bare a-InGaZnO₄ surface, surface Ga atom (bonded to 4 O, and to N of the adsorbate; 2.0 Å below the adsorbate-free surface's top heavy atom) beside intact adsorbed Zr(NMe2)4, at a coverage of 0.86/nm²
functional: PBEsol ΔSCF on r2SCAN+rVV10 geometries
remark: its lab check passed, but had no case like this; one small patch, and a learned potential made the glass; partly dissociated, with a bond stretched by over 18%; its calibration, in a metal, may not carry over
core-level Ga 2p3/2 binding energy (from the vacuum level of the adsorbate-free surface, calibrated to one measured line): 1122.77 eV

zirconium silicate (ZrSiO₄) in I4₁/amd, W interstitial
functional: r2SCAN with HSE06 band edges
remark: a lower state may be missing
highest stable charge: 6 e

sphalerite zinc telluride, Si dopant on a Zn site
functional: DD-RSH-CAM
highest stable charge: 2 e

P–Lu pair (neutral atoms, isolated), lowest potential curve found, separated-atom asymptote set to zero
functional: scalar-relativistic CCSD(T)
remark: not checked against measurements
interaction energy (1.8 Å apart): 1.436 eV
interaction energy (2 Å apart): -1.614 eV
interaction energy (2.2 Å apart): -2.707 eV

a free-standing (010) film of 6 cation layers cut from polar orthorhombic (Pca21) Hf0.5Zr0.5O2, polar axis c, Hf and Zr in alternate planes, with 1 × (O replaced by 2 Cl) on each face per 27 Å² cell
functional: one-shot HSE06 on r2SCAN+rVV10 orbitals and geometries
remark: not checked against measurements
surface energy (mean of both faces, relative to the crystal and free HCl and H2O at 0 K): 1.02 J/m²
energy relative to the bulk monoclinic (P21/c) phase and free HCl and H2O at 0 K: 349.4 meV per cation
energy of the crystal that it was cut from relative to the bulk monoclinic (P21/c) phase: 66.1 meV per cation
energy change from the bare film (per O replaced by 2 Cl, taking up HCl and giving off H2O, negative if favorable): -1.339 eV
change in ionisation energy from the bare film (from the bulk band edge, mean of both faces): 1.16 eV

H-terminated Si(001)-(2×1) except at the reaction site, reaction Cl* + H* → HCl(g) (recombinative desorption) at the two atoms of one dimer (Si-Cl and Sn-H), 2.36 nm² surface cell
functional: r2SCAN+rVV10
zero-point correction to the activation barrier: -0.05 eV
zero-point correction to the reaction energy (to the separated products): -0.05 eV

TaRuTe4 in Pmn21, r2SCAN structure, axes a < b < c
functional: r2SCAN + spin-orbit coupling + Boltzmann transport with a constant mean free path
remark: not checked against measurements; without dispersion, so weakly bound layers or chains may lie too far apart
transverse orbital magnetoresistance Δρ/ρ (averaged over three axes, with field times mean free path at 100 T nm): 3.1 %
transverse orbital magnetoresistance Δρ/ρ (averaged over three axes, with field times mean free path at 1000 T nm): 110 %
longitudinal orbital magnetoresistance Δρ/ρ (averaged over three axes, with field times mean free path at 100 T nm): 1.1 %
longitudinal orbital magnetoresistance Δρ/ρ (averaged over three axes, with field times mean free path at 1000 T nm): 13 %

bulk Si (Fd-3m) containing N_Si defects at a site fraction of 1.85% (9.2×10²⁰ cm⁻³), periodic dopant array, charge state q = 0, cell fixed to the undoped r2SCAN lattice, local symmetry 3m, no SOC
functional: LAK on r2SCAN geometries
remark: not checked against measurements; another form is close in energy, and other methods may prefer it
shift on doping of the lowest level into which the valence band edge splits (majority spin): -0.058 eV
spectral weight of the lowest level into which the valence band edge splits (majority spin): 61 %
shift on doping of the second-lowest level into which the valence band edge splits (majority spin): 0.057 eV
spectral weight of the second-lowest level into which the valence band edge splits (majority spin): 29 %

amorphous In-Ga-Zn-O (In:Ga:Zn = 2:1:1), H atom (neighbours Zn at 1.67 Å (which has 4 O), In at 1.94 Å (4 O); nearest O at 2.53 and 2.73 Å; H at 2.11 Å) at an O vacancy holding two H (charge +1; as two H on metals; the missing O was bonded to 1 In, 1 Ga and 2 Zn; nearest metals In at 1.8 Å, Zn at 2.2 Å, Zn at 2.2 Å, Ga at 2.3 Å and Zn at 3.5 Å)
functional: LAK on r2SCAN geometries
remark: a learned potential made the glass; the structure isn't a minimum in HSE06; this form is never the stable one in HSE06
net s spin on the atom (in its PAW sphere): 0.117 electrons

adsorbate-free Si(001)-(2×1), reaction Sb (adatom) + Si (top layer) → Sb (top layer) + Si (adatom) (an adatom's exchange into the top layer), 2.36 nm² surface cell
functional: rev-vdW-DF2//r2SCAN+rVV10
remark: not checked against measurements; a bare dimer is flat rather than buckled in some state; other bonds change too
reaction energy: 0.11 eV

reaction IrCp(CO)2* → Ir(cyclo[CCHCHCHCH])(CO)2* + H* on Ir(211)
functional: RPBE//rev-vdW-DF2
remark: this method puts whole depositions too far uphill; a pose with a barely broken bond is lower
reaction energy (each species adsorbed separately): -0.81 eV

monoclinic gallium oxide, Ag dopant on a Ga site, gallium site having 6 oxygen neighbours, mean distance 2.00 Å, excess of spin-up over spin-down worth 0 μB at charge +2 and 1 μB at charge +1
functional: r2SCAN
remark: one charge would lose its carrier to a band; such values missed their lab check
effective phonon energy (charge +2, along the +2/+1 configuration coordinate): 35 meV
relaxation energy (charge +1, from the geometry of charge +2): 0.73 eV
Huang Rhys factor (charge +1, from the geometry of charge +2): 16
effective phonon energy (charge +1, along the +2/+1 configuration coordinate): 36 meV
emission width at 0 K (electron capture at charge +2): 0.46 eV

loss of one I atom from adsorbed SiI₂OCH(CH₃)₂ to the surface, forming SiIOCH(CH₃)₂* and I*, on Si-terminated TiSi₂ (C54) (111)
functional: optB88-vdW//rev-vdW-DF2
remark: the same calculation in rev-vdW-DF2 missed its lab check
activation barrier from the adsorbed reactant: 0.14 eV

SiCl₂N(CH₃)₂(a) → SiClN(CH₃)₂(a) + Cl(a) on the Si-terminated (111) face of CoSi₂
functional: r2SCAN+rVV10//rev-vdW-DF2
remark: the same calculation in rev-vdW-DF2 missed its lab check
activation barrier from the adsorbed reactant: 0.57 eV

diamond-cubic germanium, substitutional S, 1 × 10²⁰ neutral defects per cubic centimeter
functional: r2SCAN + T-matrix and Boltzmann transport
remark: this method missed its lab check; rough, as its electronic state depends on the k-points; sensitive to a small gap between the defect's levels
lattice thermal conductivity at 200 K: 43.5 W/(m K)
lattice thermal conductivity at 400 K: 26.2 W/(m K)
lattice thermal conductivity at 600 K: 18.9 W/(m K)

gas-phase dissociative ionization e⁻ + FeCp(CO)2 → FeCp(CO)⁺ + CO + 2 e⁻
functional: PBE0-D3(BJ)//ωB97X-D3(BJ)
remark: not checked against measurements; a ground state's spin is unsure
thermochemical threshold energy at 0 K: 8.40 eV

monoclinic hafnium oxide, missing O atom adjacent to a Mg dopant on a Hf site, charge +1, spin 1/2, on the O site with 3 Hf at a mean 2.08 Å, about C1 symmetry, nucleus: O with 3 Hf at 2.04 to 2.17 Å, 2.58 Å from the atom with the most spin
functional: DD-PBE0 on HSE06 geometries
remark: this charge is never the stable one
isotropic ¹⁷O hyperfine coupling a: -16.2 MHz
axial ¹⁷O hyperfine coupling b (A∥ = a + 2b): -13.1 MHz
net spin on the atom (in its Voronoi cell): 0.075 electrons

gaseous SiH2(NMe2), name: (dimethylamido)dihydridosilicon
functional: ωB97M-V//ωB97X-D3(BJ)
Si 3p share of the orbital emptied by vertical ionization: 52 %
N 2p share of the orbital emptied by vertical ionization: 22 %
H 1s share of the orbital emptied by vertical ionization: 12 %
Si 3s share of the orbital emptied by vertical ionization: 11 %
root-mean-square radius of the orbital emptied by vertical ionization: 1.8 Å

3C-silicon carbide in F4̄3m, Ca dopant on a C site, q = +3, S = 1/2, Ca relaxed off-site, no electron-phonon scattering, defect density 1e20 cm⁻³
functional: HSE06 (partly with r2SCAN force constants) + T-matrix and Boltzmann transport
remark: the same calculation in r2SCAN missed its lab check on dopants that give free carriers; the defect's scattering is probably a little low; leaves out scattering by the defect's spin or reorientation; may not be converged in the phonon mesh; from a small supercell, whose images affect the defect strongly
lattice thermal conductivity at 300 K (free paths limited by boundaries to 20 nm): 26.0 W/(m K)
lattice thermal conductivity at 300 K (free paths limited by boundaries to 100 nm): 50.5 W/(m K)
lattice thermal conductivity at 300 K (free paths limited by boundaries to 1000 nm): 77.9 W/(m K)

amorphous In-Zn oxide (In:Zn = 1:1), O atom (bonded to 4 In; 3.98 Å from the defect) at an O vacancy (charge +2; the missing O was bonded to 3 In; nearest metals In at 1.9 Å, In at 2.1 Å, In at 2.6 Å, Zn at 2.9 Å and Zn at 3.3 Å)
functional: r2SCAN
remark: not checked against measurements; a learned potential made the glass; without the cell's charged background, about 0.2 eV higher per unit of positive charge; with the core hole its sign may differ
initial-state O 1s binding-energy shift (relative to its element's mean in the defect-free film): 0.11 eV
initial-state O 1s binding-energy shift (relative to the same atom without the defect): -0.06 eV

w-GaN:Y with Y at 8.33% of cation sites, (0001)-oriented film at +3% epitaxial strain, biaxial, one Ga₄₄Y₄N₄₈ special quasirandom structure, uniform switching through the hexagonal layered (h-BN-type) phase
functional: HSE06 on r2SCAN+rVV10 geometries
calculated band gap (at the transition state): 2.66 eV

gas-phase reaction TeCl2 + H2O → TeCl(OH) + HCl
functional: CCSD(T)//PBE0-D3(BJ)
remark: not checked against measurements; the barrier from the reactants' complex may be much higher
activation enthalpy at 298 K (one step, from separated reactants): 57.3 kJ/mol

scandium trialuminide (Al₃Sc) in Pm3̄m, isolated 3.07 nm thick (111) slab, 13 atomic layers thick, top surface covered by an ordered nitrogen overlayer at 3.5 atoms nm⁻², T = 300 K, current ∥ [12̄1]
functional: RPBE on rescaled r2SCAN geometries
remark: not checked against measurements
ballistic conductance per width (Fermi level shifted by -0.2 eV): 14.4 G₀/nm
ballistic conductance per width (Fermi level shifted by -0.1 eV): 13.7 G₀/nm
ballistic conductance per width (Fermi level shifted by +0.1 eV): 13.3 G₀/nm
ballistic conductance per width (Fermi level shifted by +0.2 eV): 13.4 G₀/nm

freestanding rutile-type TiO₂ (P42/mnm) nanosheet with (101) faces and a thickness of 6 cation layers, 2×1 in-plane cell, uptake of 7 H₂O per face per 50 Å²
functional: one-shot HSE06 on r2SCAN+rVV10 orbitals and geometries
remark: this method missed its lab check; some molecules are loosely bound and turn easily; sensitive to the arrangement of H; the k-mesh can miss a band edge
ionisation energy (from the bulk band edge, face with the higher vacuum level): 7.55 eV
ionisation energy (from the bulk band edge, face with the lower vacuum level): 7.43 eV